1. Na2Ta4W5H11 (I-4m2): r2SCAN heat of formation -0.2 eV atom⁻¹
2. Pr2CuSb4 (P-4m2): r2SCAN+rVV10 heat of formation -0.9 eV atom⁻¹
3. lithium silver tin telluride (LiAgSnTe$_2$) (No. 129): HSEsol heat of formation -0.5 eV atom⁻¹
4. CaO·H2O (Pmmn): PBE heat of formation -1.8 eV atom⁻¹ [measured: Ca(OH)2 (P-3m1): formation enthalpy = -986.09 kJ/mol (single crystal, 298.15 K, solution calorimetry)]
5. Hg2CdO2(SO4) (P-1): r2SCAN heat of formation -1.1 eV atom⁻¹
6. Rh3ZnAl2 (P-3m1): r2SCAN heat of formation -1.0 eV atom⁻¹
7. sodium silver iron oxide (NaAgFe$_2$O$_4$) (No. 164): r2SCAN+U heat of formation -1.5 eV atom⁻¹
8. manganese nickel phosphide (MnNiP) (No. 189): r2SCAN heat of formation -0.6 eV atom⁻¹
9. Mn₂RhTiO₆ (P1): r2SCAN+U heat of formation -2.1 eV atom⁻¹
10. cesium rubidium mercury fluoride (Cs$_2$RbHgF$_5$) (No. 65): r2SCAN heat of formation -2.5 eV atom⁻¹
11. H$_3$IO$_2$ (No. 4): r2SCAN+D4 heat of formation -0.8 eV atom⁻¹
12. cesium copper hydride (CsCu$_2$H$_3$) (No. 63): r2SCAN heat of formation -0.1 eV atom⁻¹